DFT results

Cs3Ba2TaO6 [C2/m] | HSE06 hybrid DFT | theoretical least direct gap 3.89 eV